Calculated properties

crystal, symmetry, system, theory, remark, result
Ti4MoNi, P4/mmm, -, r²SCAN, -, cell parameter a 3.120 angstrom; c 9.457 angstrom
HfZrCoSi2, C2/m, -, GGA-PBEsol, -, cell volume per atom 15.5 Å3/atom
Sc5Si3, P6_3/mcm, "tantalum substituting for scandium (8-fold site), 1 in 30", r²SCAN+SOC, doubtful: it includes the strain energy of another functional's geometry, energy of substitution 0.77 eV
YCu3Al2, Cmmm, -, r²SCAN, -, cell parameter a 5.236 angstrom; b-axis lattice constant 8.755 angstrom; c 4.100 angstrom
B3N2P, C222, "neutral phosphorus-site vacancy, 72-atom cell", LDA, -, total spin moment per cell 1 μ_B; largest local magnetic moment (spin contribution) 0.281 μ_B
LuScTaNbO8, P2, -, B3LYP, -, theoretical energy gap 5.60 eV
Ga5Al2As7, Imm2, "silicon substituting for gallium (site 3 of 3), 1 in 10", PET-OMat-S (machine-learned potential), -, energy of substitution 1.02 eV
Sn5As4P, I4/mmm, "(110) surface, 11.3 Å film", GGA-PBEsol, -, surface energy σ 0.41 J m⁻²
NbWMo2Si8, I4/mmm, "neutral silicon-site vacancy (next to 4 Mo, 5 Si and 1 W), 24-atom cell", GGA-PBEsol, -, density of states N(E) averaged over approximately EF ± 0.4 eV 0.409 states/eV per atom
In5Ga2AlN8, P3m1, -, DSH, -, theoretical largest Eg near the Fermi energy 1.371 eV; theoretical E_gap (HOMO-LUMO) 1.371 eV
Rb2PdBr3I, Amm2, -, DD-RSH-CAM, -, theoretical energy gap 4.04 eV
Al4Co4Ni4Cu3Ag, Immm, -, r²SCAN, doubtful: it includes the strain energy of another functional's geometry, mixing energy relative to AlCoNiCu and AlCoNiAg in the Pmmm structure 5.818 meV atom⁻¹